[DFT (PBE)] GeHfO4 (P2/c) (remark: doubtful): average electron effective mass = 0.83 m₀
[DFT (PBEsol)] IScSe2Sn (I-4m2): average electron effective mass = 0.19 m₀
[DFT (r2SCAN)] Ge3O8Sn (P2), -2% uniaxial strain along [001]: average electron effective mass = 0.23 m₀
[DFT (PBE)] MgS2Sr (R-3m): average electron effective mass = 0.43 m₀
[DFT (r2SCAN)] GeO3Ti (Pm-3m): average electron effective mass = 0.29 m₀
[DFT (LDA)] Ga7InSSe7 (P3m1), +0.75% shear strain between [1-100] and [0001]: average electron effective mass = 0.11 m₀
[vdW-DF-cx] LuO7ScSi2 (C2) (remark: doubtful): average electron effective mass = 2.12 m₀
[GLLB-SC] ClLi4N (R-3m), -1% biaxial strain in the (0001) plane: average electron effective mass = 0.49 m₀
[r2SCAN+rVV10] MoS4W (Pmma), on the lattice of WMoSe4: average electron effective mass = 0.50 m₀
[DFT (LDA)] CrO6W (P21/m), +3% biaxial strain in the (001) plane: average electron effective mass = 1.52 m₀
[DFT (r2SCAN)] Ge5Si4Sn (I-4), -0.5% uniaxial strain along [001] (remark: doubtful): average electron effective mass = 0.27 m₀
[DFT (PBEsol)] PbSe, sheet: average electron effective mass = 0.11 m₀
[DFT (PBE)] NbSe5Ta (Pmm2): average electron effective mass = 1.07 m₀
[DFT (LDA)] Al2SSe (P-6m2) (remark: doubtful): average electron effective mass = 0.70 m₀
[DFT (PBEsol)] In2GaAlAs3P (Cm), +2.4% biaxial strain in the (001) plane (remark: doubtful: the gap is so narrow that the bands may be inverted): average electron effective mass = 0.03 m₀
[DFT (PBEsol)] Ge2HfO8Zr (I-4): average electron effective mass = 0.85 m₀
[DFT (PBEsol)] HfS4Ti, 2D form (remark: doubtful): average electron effective mass = 0.40 m₀
[DFT (PBE)] cubic F6Rb2Si, +1% uniaxial strain along [001], other dimensions held: average electron effective mass = 0.55 m₀
[DFT (LDA)] Al3InSe6 (Cm): average electron effective mass = 0.11 m₀
[PBE+D3(BJ)] SSe8TeZn10 (Cm): average electron effective mass = 0.11 m₀
[DFT (LDA)] Ti2GeO6 (C2) (remark: doubtful): average electron effective mass = 1.82 m₀
[DFT (PBEsol)] O4TaY (P-4m2), at 4.5 GPa (remark: doubtful): average electron effective mass = 0.64 m₀
[DFT (PBEsol)] Hf5N8Si (R-3m): average electron effective mass = 0.33 m₀
[rVV10] CdSn5S6 (Pm), -1.5% biaxial strain in the (010) plane: average electron effective mass = 0.39 m₀
[DFT (PBEsol)] Cd6SeTe5 (Cm): average electron effective mass = 0.05 m₀
[PBE+D3] AlGaP2 (P3m1), +1.5% uniaxial strain along [11-20]: average electron effective mass = 0.41 m₀
[DFT (r2SCAN)] AgCs2I6Sb double perovskite: average electron effective mass = 0.20 m₀
[RPBE] F6Li2Zr (P-31m), +1% biaxial strain in the (0001) plane (remark: doubtful): average electron effective mass = 4.94 m₀
[DFT (PBEsol)] Sn2GeSiO8 (C2/m): average electron effective mass = 0.23 m₀
[DFT (PBE)] CuN2RbTi (P-4m2): average electron effective mass = 0.43 m₀
[DFT (PBEsol)] MoO6W (Cmm2) (remark: doubtful): average electron effective mass = 0.40 m₀
[rVV10] MgO2Sn (P4/nmm): average electron effective mass = 0.43 m₀